Computed values

According to DFT (PBE), Ra2Rh5B4 (Fmmm) has a net spin moment of 0.0 μB per atom.